PET-OMat-S (machine-learned potential) gives rock-salt TiN (Fm-3m) (+0.5% uniaxial strain along [001]) (remark: without LO-TO splitting) a highest optical phonon frequency at Γ of 488 cm⁻¹.
DFT-PBEsol gives YAl3Ga2N6 (P3m1) a density of 5.644 g/cc, a ⟨dNN⟩ of 2.104 angstrom, a unit cell dimension a of 3.012 angstrom, a c lattice constant of 14.73 angstrom and an average distance from the Al site to its 6 nearest neighbors of 2.078 angstrom.
SevenNet-0 (machine-learned potential) predicts that Al4Sb3P (P-43m) (P-42m order) has a ΔE relative to the P-43m configuration of 0.000 meV atom⁻¹.
DFT-PBE predicts that N3Sc2Y (Immm) has a G_VRH of 136.0 GPa and a Young's modulus (Voigt–Reuss–Hill average) of 326.4 GPa.
optB88-vdW gives Al4PN3 (Cm) (remark: without LO-TO splitting) a highest optical phonon frequency at Γ of 630 cm⁻¹.
r2SCAN+D3(BJ) predicts that CuScAsCl (R3m) has an average electron speed at the Fermi level of 3.801 10⁵ m/s, an electron spin polarization in an energy window around EF of 39.90 % and a max. atomic spin moment ms of 0.226 μB.
r2SCAN+D3(BJ) gives cubic perovskite BiAlO3 (Pm-3m) (at 4 GPa) a theoretical band-gap energy of 2.19 eV.
DFT-PBE gives CoGe2Ni (Pmn2_1) (under biaxial strain of -2% in the (001) plane) a mean density of states in a window of roughly ±0.2 eV centred on EF of 0.405 states/eV per atom, a ΔE vs. the undeformed cell of 8.485 meV atom⁻¹ and an average in-plane normal stress (+ tensile, − compressive) of -4.972 GPa.
PET-OMAD-S (machine-learned potential) gives CdHgSe2 (P-4m2) a formation energy from the elements of -0.38 eV per atom.
PET-OMAD-S (machine-learned potential) predicts that MoSi4Ti (Amm2) has a V/N of 13.8 Å^3/atom.
DFT-PBEsol predicts that F5Mo2N5Sn2 (Pm) (+0.75% [001]/[010] shear strain) (remark: doubtful: the cells may differ in a second way, such as a distortion that only some of them made, so their differences needn't come from the stated change) has a theoretical band-gap energy of 0.56 eV.
PBE+D3(BJ) predicts that demicheleite-(Br) (BiSBr) (Pnma) (+2.4% uniaxial strain along [001]) has a ΔE vs. the undeformed cell of 0.776 meV atom⁻¹ and a uniaxial stress (+ tensile, − compressive) of 0.425 GPa.